Relaxed structures from a DFT study of interstitial O at the Si core of the Frank partial of vacancy type in SiC (P63mc)

They can include metastable forms and reference structures, such as a clean host or a free molecule. Learned potentials proposed many of the starting structures, and made any amorphous part.

The defect in the perfect supercell (C384OSi384), relaxed in r2SCAN:
769
Lattice="15.992 -20.1532 0 15.992 20.1532 0 0 0 12.3107" pbc="T T T"
C 21.324 -13.226 0
C 19.546 -10.7 0.001
Si 15.991 -10.077 -0.001
Si 21.322 -10.078 0.003
C 15.991 -8.189 0.001
C 21.321 -8.19 0.007
Si 12.438 -7.559 -0.001
Si 17.767 -7.558 0.004
Si 23.097 -7.559 0.01
C 12.438 -5.664 0
C 17.766 -5.664 0.006
C 23.096 -5.665 0.014
Si 15.99 -5.04 0.003
Si 21.319 -5.041 0.01
Si 26.654 -5.042 0.019
C 15.99 -3.151 0.003
C 21.317 -3.152 0.009
C 26.666 -3.155 0.03
Si 14.214 -2.52 0.001
Si 19.542 -2.52 0.006
Si 24.877 -2.522 0.016
C 14.216 -0.625 0
C 19.545 -0.625 0.004
C 24.881 -0.629 0.006
Si 15.992 -0.001 0.002
Si 21.322 -0.002 0.005
Si 26.665 -0.014 0.009
C 10.664 1.887 -0.001
C 15.993 1.887 0.002
C 21.323 1.887 0.003
C 26.66 1.879 0
Si 12.441 2.518 0.001
Si 17.77 2.519 0.002
Si 23.101 2.517 0.002
C 12.44 4.413 0.002
C 17.77 4.414 0.002
C 23.101 4.412 -0.001
Si 10.663 5.036 0.001
Si 15.993 5.037 0.002
Si 21.324 5.036 0.001
C 10.662 6.925 0.003
C 15.993 6.926 0.002
C 21.324 6.925 0
Si 8.885 7.556 0.003
Si 14.216 7.556 0.004
Si 19.547 7.557 0.001
C 8.884 9.451 0.006
C 14.215 9.452 0.007
C 19.546 9.452 0.001
Si 10.661 10.074 0.008
Si 15.993 10.075 0.003
Si 21.324 10.075 0
C 10.661 11.963 0.012
C 15.992 11.965 0.001
Si 12.437 12.592 0.006
C 12.442 14.493 0.009
O 29.657 -2.369 1.031
Si 15.105 -17.642 1.522
C 15.105 -15.743 1.529
Si 13.329 -15.119 1.53
Si 18.663 -15.11 1.535
C 13.328 -13.229 1.534
C 18.66 -13.223 1.538
Si 11.551 -12.599 1.536
Si 16.882 -12.595 1.536
C 11.55 -10.703 1.537
C 16.88 -10.7 1.538
C 22.21 -10.702 1.542
Si 7.997 -10.079 1.537
Si 13.326 -10.079 1.537
Si 18.657 -10.077 1.54
C 7.996 -8.19 1.537
C 13.326 -8.19 1.538
C 18.655 -8.189 1.542
C 23.985 -8.191 1.549
Si 9.773 -7.559 1.537
Si 15.102 -7.558 1.54
Si 20.432 -7.559 1.545
C 9.773 -5.664 1.537
C 15.102 -5.664 1.541
C 20.431 -5.664 1.548
Si 7.997 -5.04 1.536
Si 13.326 -5.04 1.539
Si 18.654 -5.04 1.545
C 7.999 -3.151 1.535
C 13.327 -3.151 1.539
C 18.654 -3.151 1.544
C 2.654 -3.144 1.526
Si 6.223 -2.519 1.532
Si 11.551 -2.52 1.537
Si 16.878 -2.52 1.542
Si 22.203 -2.521 1.548
C 0.883 -0.609 1.508
C 6.224 -0.624 1.531
C 11.552 -0.625 1.537
C 16.88 -0.625 1.541
C 22.209 -0.626 1.544
Si 29.355 -0.097 1.477
Si 2.668 0.004 1.524
Si 8 -0.001 1.534
Si 13.328 -0.001 1.539
Si 18.657 -0.001 1.542
Si 23.988 -0.005 1.545
C 29.33 1.843 1.515
C 2.672 1.893 1.527
C 8 1.888 1.535
C 13.329 1.887 1.539
C 18.658 1.888 1.541
C 23.989 1.884 1.54
Si 4.448 2.521 1.533
Si 9.776 2.518 1.538
Si 15.105 2.518 1.54
Si 20.435 2.518 1.541
Si 25.769 2.512 1.536
C 4.447 4.416 1.535
C 9.775 4.413 1.539
C 15.105 4.413 1.541
C 20.435 4.413 1.54
C 25.767 4.408 1.535
Si 7.998 5.036 1.538
Si 13.328 5.036 1.541
Si 18.659 5.037 1.54
Si 23.99 5.034 1.538
C 7.997 6.925 1.54
C 13.328 6.925 1.542
C 18.658 6.926 1.54
C 23.989 6.924 1.537
Si 6.22 7.557 1.54
Si 11.55 7.555 1.543
Si 16.881 7.557 1.541
Si 22.213 7.556 1.538
C 11.549 9.45 1.546
C 16.881 9.452 1.541
C 22.212 9.451 1.538
Si 7.994 10.073 1.545
Si 13.326 10.075 1.546
Si 18.658 10.076 1.539
C 18.656 11.965 1.538
Si 15.104 12.595 1.539
Si 20.433 12.597 1.536
C 15.099 14.498 1.531
C 20.431 14.493 1.534
Si 18.653 15.119 1.533
Si 16.862 17.652 1.512
Si 25.762 -7.563 1.552
C 25.761 -5.668 1.559
Si 23.982 -5.042 1.555
C 23.978 -3.153 1.556
C 27.539 -0.666 1.552
C 13.322 11.967 1.552
Si 13.295 15.038 1.594
Si 27.409 -2.561 1.662
C 29.096 -3.304 1.918
C 15.991 -18.273 3.064
Si 17.769 -17.637 3.066
C 17.77 -15.74 3.07
Si 15.992 -15.118 3.069
C 10.663 -13.232 3.074
C 15.993 -13.228 3.073
C 21.324 -13.227 3.077
Si 14.216 -12.598 3.072
Si 19.547 -12.595 3.077
C 8.885 -10.704 3.076
C 14.215 -10.702 3.075
C 19.545 -10.701 3.079
Si 10.662 -10.079 3.075
Si 15.991 -10.078 3.076
Si 21.321 -10.078 3.081
C 10.661 -8.19 3.076
C 15.991 -8.189 3.079
C 21.32 -8.19 3.084
Si 7.108 -7.558 3.075
Si 12.438 -7.559 3.077
Si 17.767 -7.558 3.081
Si 23.096 -7.561 3.088
C 7.107 -5.663 3.074
C 12.438 -5.664 3.078
C 17.767 -5.663 3.083
C 23.094 -5.666 3.093
Si 26.621 -5.058 3.12
Si 5.33 -5.038 3.072
Si 10.662 -5.04 3.076
Si 15.991 -5.04 3.081
Si 21.317 -5.04 3.088
C 10.663 -3.151 3.075
C 15.991 -3.151 3.08
C 21.314 -3.151 3.089
C 5.33 -3.149 3.068
Si 3.551 -2.517 3.063
Si 8.888 -2.52 3.073
Si 14.215 -2.52 3.078
Si 19.54 -2.52 3.084
Si 24.818 -2.525 3.126
C 30.2 -0.662 3.082
C 3.556 -0.623 3.063
C 8.888 -0.625 3.072
C 14.216 -0.625 3.078
C 19.543 -0.625 3.082
C 24.868 -0.63 3.089
Si 5.334 0 3.068
Si 10.664 -0.002 3.075
Si 15.992 -0.001 3.079
Si 21.32 -0.002 3.083
Si 26.655 -0.01 3.082
C 5.335 1.888 3.071
C 10.664 1.887 3.076
C 15.993 1.887 3.079
C 21.323 1.887 3.08
C 26.655 1.879 3.074
Si 7.111 2.518 3.074
Si 12.441 2.518 3.078
Si 17.77 2.518 3.08
Si 23.101 2.517 3.079
Si 28.44 2.497 3.054
C 7.11 4.413 3.076
C 12.44 4.413 3.079
C 17.77 4.413 3.079
C 23.1 4.412 3.077
C 28.434 4.401 3.065
Si 5.333 5.037 3.075
Si 10.663 5.036 3.079
Si 15.994 5.037 3.079
Si 21.324 5.036 3.078
Si 26.657 5.03 3.072
C 10.662 6.924 3.081
C 15.993 6.926 3.08
C 21.323 6.925 3.077
Si 8.884 7.553 3.08
Si 14.216 7.555 3.081
Si 19.547 7.557 3.078
Si 24.878 7.554 3.076
C 8.88 9.446 3.084
C 14.215 9.45 3.084
C 19.546 9.452 3.078
Si 10.656 10.066 3.087
Si 15.991 10.075 3.08
Si 21.323 10.075 3.076
C 10.649 11.951 3.093
C 15.989 11.966 3.079
C 21.322 11.965 3.075
Si 12.424 12.572 3.106
Si 17.767 12.597 3.076
C 12.406 14.452 3.132
C 17.763 14.492 3.073
Si 15.983 15.114 3.075
C 15.966 17.001 3.062
Si 15.982 20.141 3.06
C 26.55 -3.176 3.176
Si 14.176 17.594 3.24
Si 15.104 -17.638 4.602
C 15.105 -15.742 4.607
Si 13.327 -15.121 4.604
Si 18.658 -15.116 4.61
C 13.327 -13.23 4.61
C 18.658 -13.227 4.613
Si 11.551 -12.599 4.612
Si 16.881 -12.596 4.612
C 11.55 -10.703 4.614
C 16.88 -10.702 4.615
C 22.208 -10.704 4.62
Si 7.997 -10.079 4.614
Si 13.326 -10.078 4.614
Si 18.656 -10.078 4.617
C 7.996 -8.19 4.614
C 13.326 -8.19 4.615
C 18.655 -8.189 4.62
C 23.979 -8.196 4.629
Si 9.773 -7.559 4.614
Si 15.102 -7.558 4.617
Si 20.431 -7.559 4.624
Si 25.754 -7.57 4.636
C 9.774 -5.664 4.614
C 15.103 -5.663 4.619
C 20.43 -5.664 4.627
Si 7.997 -5.04 4.612
Si 13.327 -5.04 4.617
Si 18.654 -5.04 4.623
Si 23.97 -5.044 4.641
C 2.663 -3.15 4.603
C 7.999 -3.151 4.61
C 13.328 -3.151 4.616
C 18.653 -3.151 4.623
Si 6.222 -2.519 4.606
Si 11.552 -2.52 4.614
Si 16.878 -2.52 4.62
Si 22.186 -2.521 4.638
C 0.891 -0.627 4.598
C 6.224 -0.625 4.606
C 11.553 -0.625 4.614
C 16.88 -0.625 4.619
C 22.204 -0.626 4.625
C 27.536 -0.634 4.626
Si 2.668 0 4.602
Si 8 -0.001 4.61
Si 13.329 -0.002 4.616
Si 18.656 -0.001 4.621
Si 23.983 -0.001 4.625
Si 29.314 -0.005 4.604
C 2.668 1.888 4.605
C 8 1.887 4.613
C 13.329 1.887 4.617
C 18.658 1.887 4.619
C 23.987 1.887 4.619
C 29.319 1.883 4.604
Si 4.445 2.519 4.609
Si 9.776 2.518 4.615
Si 15.105 2.518 4.618
Si 20.435 2.518 4.619
Si 25.767 2.515 4.612
C 4.444 4.413 4.612
C 9.775 4.412 4.617
C 15.105 4.413 4.618
C 20.435 4.413 4.617
C 25.766 4.41 4.612
Si 7.998 5.036 4.616
Si 13.329 5.036 4.618
Si 18.659 5.037 4.618
Si 23.989 5.035 4.615
C 7.996 6.923 4.619
C 13.328 6.924 4.62
C 18.658 6.926 4.617
C 23.989 6.924 4.615
Si 6.219 7.555 4.617
Si 11.55 7.553 4.621
Si 16.881 7.557 4.618
Si 22.212 7.556 4.616
C 11.548 9.446 4.624
C 16.88 9.452 4.619
C 22.212 9.451 4.615
Si 7.992 10.07 4.623
Si 13.327 10.067 4.627
Si 18.657 10.076 4.617
C 13.325 11.951 4.634
C 18.656 11.965 4.615
Si 15.099 12.591 4.621
Si 20.434 12.596 4.614
C 15.094 14.487 4.618
C 20.433 14.491 4.611
Si 18.655 15.114 4.609
Si 16.877 17.634 4.601
C 25.742 -5.68 4.652
C 23.946 -3.156 4.656
C 29.288 -3.175 4.739
Si 27.513 -2.53 4.668
Si 13.31 15.096 4.658
C 15.995 -18.265 6.142
Si 17.772 -17.633 6.144
C 17.771 -15.739 6.149
Si 15.993 -15.115 6.146
C 15.993 -13.226 6.15
Si 14.216 -12.596 6.149
Si 5.333 -5.039 6.149
C 5.336 -3.15 6.144
Si 3.56 -2.518 6.138
Si 8.889 -2.52 6.149
C 3.562 -0.624 6.138
C 8.89 -0.625 6.149
C 30.21 -0.625 6.142
Si 0.003 0 6.136
Si 5.338 0 6.144
C 5.335 1.888 6.147
Si 28.43 2.521 6.14
C 28.43 4.415 6.144
Si 26.653 5.037 6.149
C 15.993 17.004 6.146
C 10.661 -13.228 6.152
C 21.324 -13.228 6.155
Si 19.546 -12.596 6.153
C 8.885 -10.702 6.153
C 14.215 -10.701 6.152
C 19.544 -10.702 6.156
Si 10.661 -10.078 6.152
Si 15.991 -10.077 6.153
Si 21.32 -10.079 6.159
C 10.661 -8.19 6.153
C 15.991 -8.189 6.156
C 21.318 -8.191 6.163
Si 7.108 -7.558 6.152
Si 12.438 -7.559 6.154
Si 17.767 -7.558 6.159
Si 23.093 -7.562 6.168
C 7.109 -5.664 6.151
C 12.439 -5.664 6.155
C 17.766 -5.663 6.161
C 23.088 -5.668 6.177
Si 10.663 -5.04 6.153
Si 15.99 -5.04 6.158
Si 21.313 -5.041 6.17
Si 26.64 -5.048 6.184
C 10.664 -3.151 6.152
C 15.99 -3.151 6.159
C 21.306 -3.152 6.175
C 26.63 -3.159 6.198
Si 14.215 -2.52 6.156
Si 19.536 -2.52 6.167
Si 24.857 -2.523 6.181
C 14.216 -0.625 6.156
C 19.542 -0.625 6.161
C 24.871 -0.627 6.164
Si 10.665 -0.002 6.152
Si 15.992 -0.001 6.157
Si 21.319 -0.001 6.163
Si 26.649 -0.003 6.16
C 10.665 1.887 6.154
C 15.993 1.887 6.157
C 21.322 1.888 6.159
C 26.652 1.886 6.152
Si 7.112 2.519 6.151
Si 12.441 2.518 6.155
Si 17.77 2.518 6.158
Si 23.099 2.518 6.157
C 7.11 4.413 6.154
C 12.441 4.412 6.157
C 17.77 4.413 6.157
C 23.1 4.413 6.154
Si 5.333 5.037 6.152
Si 10.664 5.035 6.156
Si 15.994 5.036 6.157
Si 21.323 5.037 6.156
C 10.662 6.923 6.159
C 15.994 6.925 6.157
C 21.323 6.926 6.155
Si 8.885 7.554 6.158
Si 14.217 7.553 6.16
Si 19.547 7.557 6.156
Si 24.877 7.556 6.153
C 8.882 9.447 6.161
C 14.216 9.447 6.163
C 19.546 9.452 6.155
Si 10.659 10.068 6.164
Si 15.992 10.074 6.159
Si 21.323 10.075 6.154
C 10.655 11.954 6.171
C 15.991 11.963 6.158
C 21.323 11.964 6.152
Si 12.431 12.582 6.173
Si 17.769 12.595 6.154
C 12.423 14.472 6.186
C 17.768 14.491 6.151
Si 15.99 15.114 6.152
Si 14.211 17.633 6.196
Si 15.105 -17.629 7.679
C 15.105 -15.735 7.685
Si 13.327 -15.109 7.682
Si 18.66 -15.113 7.687
C 13.328 -13.223 7.687
C 18.659 -13.225 7.691
Si 11.55 -12.595 7.69
Si 16.881 -12.594 7.689
C 11.549 -10.701 7.692
C 16.88 -10.7 7.692
C 22.21 -10.702 7.697
Si 7.996 -10.078 7.692
Si 13.326 -10.078 7.691
Si 18.656 -10.077 7.695
C 7.997 -8.19 7.691
C 13.326 -8.189 7.693
C 18.654 -8.189 7.698
C 23.984 -8.192 7.705
Si 9.774 -7.559 7.692
Si 15.102 -7.558 7.695
Si 20.43 -7.559 7.702
Si 25.76 -7.562 7.71
C 9.775 -5.664 7.691
C 15.102 -5.663 7.697
C 20.428 -5.665 7.707
C 25.757 -5.667 7.721
Si 8 -5.04 7.689
Si 13.326 -5.04 7.694
Si 18.652 -5.04 7.702
Si 23.98 -5.042 7.714
C 8.004 -3.152 7.686
C 13.327 -3.151 7.694
C 18.65 -3.151 7.704
C 23.979 -3.153 7.72
C 29.311 -3.158 7.702
C 2.68 -3.149 7.678
Si 6.231 -2.519 7.681
Si 11.551 -2.52 7.692
Si 16.876 -2.52 7.699
Si 22.203 -2.521 7.71
Si 27.535 -2.52 7.719
C 0.903 -0.621 7.669
C 6.23 -0.624 7.681
C 11.552 -0.625 7.692
C 16.879 -0.625 7.697
C 22.209 -0.626 7.702
C 27.544 -0.624 7.697
Si 2.678 0.003 7.676
Si 8.004 -0.001 7.687
Si 13.328 -0.002 7.694
Si 18.656 -0.001 7.699
Si 23.987 -0.002 7.702
Si 29.32 0.01 7.667
C 2.672 1.891 7.682
C 8.002 1.888 7.689
C 13.329 1.887 7.695
C 18.658 1.888 7.697
C 23.987 1.887 7.696
C 29.318 1.897 7.677
Si 4.449 2.521 7.686
Si 9.777 2.518 7.692
Si 15.105 2.518 7.696
Si 20.435 2.519 7.697
Si 25.763 2.519 7.691
C 4.446 4.415 7.69
C 9.776 4.413 7.695
C 15.105 4.413 7.696
C 20.435 4.413 7.695
C 25.764 4.414 7.689
Si 7.999 5.037 7.693
Si 13.329 5.036 7.696
Si 18.659 5.037 7.696
Si 23.988 5.037 7.693
C 7.997 6.925 7.696
C 13.328 6.924 7.698
C 18.659 6.926 7.695
C 23.988 6.926 7.693
Si 6.22 7.557 7.694
Si 11.551 7.554 7.699
Si 16.882 7.556 7.696
Si 22.212 7.557 7.693
C 11.55 9.448 7.702
C 16.882 9.451 7.697
C 22.211 9.451 7.693
Si 7.995 10.073 7.7
Si 13.327 10.071 7.702
Si 18.658 10.075 7.694
C 13.327 11.959 7.707
C 18.658 11.965 7.693
Si 15.103 12.594 7.697
Si 20.436 12.595 7.691
C 15.102 14.49 7.693
C 20.438 14.49 7.688
Si 13.322 15.107 7.709
Si 18.663 15.115 7.686
Si 16.898 17.639 7.669
C 16 -18.256 9.217
Si 17.778 -17.627 9.221
C 17.773 -15.734 9.226
Si 15.996 -15.108 9.223
C 10.66 -13.224 9.23
C 15.994 -13.222 9.227
C 21.324 -13.226 9.232
Si 14.215 -12.594 9.228
Si 19.547 -12.593 9.23
C 8.884 -10.701 9.231
C 14.215 -10.7 9.231
C 19.545 -10.7 9.233
Si 10.661 -10.078 9.231
Si 15.991 -10.077 9.232
Si 21.322 -10.078 9.236
C 10.661 -8.189 9.231
C 15.99 -8.189 9.234
C 21.32 -8.19 9.24
Si 7.11 -7.559 9.23
Si 12.438 -7.558 9.232
Si 17.766 -7.558 9.237
Si 23.096 -7.56 9.244
C 7.112 -5.665 9.229
C 12.438 -5.664 9.233
C 17.765 -5.664 9.24
Si 5.338 -5.04 9.226
Si 10.662 -5.04 9.231
Si 15.99 -5.04 9.236
Si 21.318 -5.041 9.245
C 5.35 -3.152 9.219
C 10.664 -3.151 9.231
C 15.989 -3.151 9.237
C 21.317 -3.152 9.247
Si 3.584 -2.516 9.209
Si 8.888 -2.52 9.228
Si 14.214 -2.52 9.234
Si 19.541 -2.52 9.242
C 3.576 -0.621 9.21
C 8.889 -0.625 9.228
C 14.215 -0.625 9.233
C 19.545 -0.625 9.238
C 24.88 -0.625 9.241
C 30.221 -0.613 9.184
Si 0.017 0.009 9.203
Si 5.346 0.002 9.219
Si 10.665 -0.002 9.23
Si 15.992 -0.001 9.235
Si 21.322 -0.001 9.24
Si 26.658 0.002 9.236
C 5.34 1.891 9.224
C 10.665 1.887 9.232
C 15.993 1.887 9.235
C 21.323 1.887 9.237
C 26.655 1.891 9.228
Si 7.115 2.52 9.228
Si 12.441 2.518 9.233
Si 17.77 2.519 9.236
Si 23.101 2.518 9.236
Si 28.425 2.544 9.209
C 7.112 4.415 9.231
C 12.44 4.413 9.235
C 17.77 4.413 9.235
C 23.101 4.413 9.233
C 28.428 4.431 9.218
Si 5.335 5.04 9.229
Si 10.664 5.036 9.234
Si 15.994 5.037 9.235
Si 21.324 5.037 9.234
Si 26.651 5.042 9.227
C 10.662 6.924 9.236
C 15.993 6.925 9.235
C 21.324 6.926 9.233
Si 8.885 7.556 9.236
Si 14.217 7.555 9.237
Si 19.547 7.557 9.234
Si 24.876 7.558 9.231
C 14.217 9.449 9.24
C 8.884 9.45 9.239
C 19.546 9.452 9.233
Si 10.661 10.073 9.241
Si 15.993 10.074 9.236
Si 21.324 10.075 9.232
C 10.66 11.961 9.246
C 15.994 11.964 9.234
C 21.324 11.964 9.23
Si 12.437 12.593 9.245
Si 17.771 12.596 9.231
C 17.774 14.492 9.226
Si 15.999 15.118 9.223
C 16.012 17.012 9.205
Si 14.226 17.642 9.174
C 23.094 -5.666 9.251
Si 26.652 -5.038 9.256
C 26.658 -3.148 9.267
Si 24.878 -2.52 9.254
C 12.437 14.488 9.251
C 2.711 -3.152 10.742
C 29.348 -3.145 10.704
C 0.934 -0.612 10.729
Si 2.696 0.01 10.746
Si 29.334 0.07 10.697
C 29.317 1.936 10.733
Si 16.957 17.643 10.714
Si 15.112 -17.613 10.753
C 15.108 -15.725 10.76
Si 13.327 -15.113 10.763
Si 18.665 -15.107 10.764
C 13.327 -13.225 10.767
C 18.66 -13.221 10.767
Si 11.55 -12.596 10.769
Si 16.882 -12.594 10.768
C 11.549 -10.701 10.77
C 16.88 -10.7 10.771
C 22.211 -10.701 10.775
Si 7.997 -10.078 10.771
Si 13.326 -10.078 10.77
Si 18.657 -10.077 10.773
C 7.997 -8.19 10.77
C 13.326 -8.189 10.771
C 18.655 -8.189 10.775
C 23.986 -8.19 10.782
Si 9.774 -7.559 10.77
Si 15.102 -7.558 10.773
Si 20.432 -7.559 10.779
Si 25.763 -7.56 10.784
C 9.774 -5.664 10.77
C 15.102 -5.664 10.775
C 20.43 -5.664 10.782
C 25.763 -5.665 10.792
Si 7.998 -5.04 10.769
Si 13.326 -5.04 10.773
Si 18.654 -5.04 10.779
Si 23.986 -5.042 10.788
C 8.001 -3.151 10.768
C 13.326 -3.151 10.773
C 18.653 -3.151 10.779
C 23.987 -3.153 10.79
Si 6.226 -2.519 10.764
Si 11.551 -2.52 10.77
Si 16.878 -2.52 10.775
Si 22.209 -2.521 10.784
Si 27.567 -2.503 10.797
C 6.226 -0.624 10.763
C 11.552 -0.625 10.77
C 16.88 -0.625 10.774
C 22.212 -0.626 10.778
C 27.566 -0.61 10.773
Si 8.002 -0.001 10.767
Si 13.328 -0.001 10.772
Si 18.657 -0.001 10.776
Si 23.99 -0.003 10.779
C 2.681 1.899 10.758
C 8.001 1.888 10.768
C 13.329 1.887 10.773
C 18.658 1.888 10.775
C 23.99 1.886 10.774
Si 4.454 2.525 10.762
Si 9.777 2.519 10.771
Si 15.105 2.518 10.774
Si 20.435 2.518 10.775
Si 25.769 2.515 10.772
C 4.449 4.418 10.767
C 9.776 4.413 10.773
C 15.105 4.413 10.774
C 20.435 4.413 10.773
C 25.768 4.412 10.769
Si 7.999 5.037 10.771
Si 13.328 5.036 10.774
Si 18.659 5.037 10.773
Si 23.99 5.035 10.771
C 7.997 6.926 10.774
C 13.328 6.925 10.775
C 18.659 6.926 10.773
C 23.989 6.925 10.771
Si 6.22 7.558 10.772
Si 11.551 7.556 10.776
Si 16.882 7.557 10.774
Si 22.212 7.556 10.772
C 11.55 9.45 10.779
C 16.881 9.452 10.774
C 22.212 9.451 10.771
Si 7.995 10.074 10.778
Si 13.327 10.073 10.778
Si 18.658 10.076 10.772
C 13.328 11.962 10.78
C 18.659 11.966 10.771
Si 15.105 12.594 10.772
Si 20.437 12.594 10.769
C 15.109 14.49 10.763
C 20.441 14.488 10.766
Si 13.341 15.118 10.777
Si 18.668 15.112 10.763
Si 14.432 17.812 11.953
C 30.306 -0.479 12.143
C 16.066 17.011 12.231
C 16.026 -18.217 12.289
Si 17.792 -17.608 12.298
C 17.782 -15.722 12.303
Si 15.997 -15.113 12.304
C 10.662 -13.229 12.308
C 15.994 -13.224 12.307
Si 14.216 -12.596 12.307
Si 19.547 -12.594 12.309
C 8.885 -10.703 12.309
C 14.215 -10.701 12.309
Si 10.662 -10.079 12.309
C 10.661 -8.19 12.309
Si 7.108 -7.558 12.309
C 7.109 -5.663 12.308
Si 5.333 -5.039 12.306
Si 10.662 -5.04 12.309
C 10.663 -3.151 12.309
C 5.336 -3.15 12.304
Si 3.562 -2.516 12.3
Si 8.888 -2.52 12.307
C 3.562 -0.621 12.296
C 8.888 -0.625 12.306
Si 5.338 0.001 12.302
Si 10.664 -0.001 12.309
Si 0.062 0.07 12.253
C 5.337 1.89 12.304
Si 7.113 2.519 12.307
Si 28.439 2.511 12.301
C 7.111 4.414 12.309
C 28.433 4.41 12.304
Si 5.335 5.039 12.308
Si 26.657 5.034 12.307
Si 24.878 7.555 12.309
C 21.323 11.964 12.309
Si 17.77 12.597 12.309
C 17.769 14.493 12.303
Si 15.993 15.121 12.291
